DFT results

We ran DFT (r2SCAN) on Ba3ZnB5O14P (Pmn21, orthorhombic) and found that its mass density is 4.32 g/cm³, its energy relative to competing phases is -12 meV per atom and its cohesive energy is 6.23 eV/atom.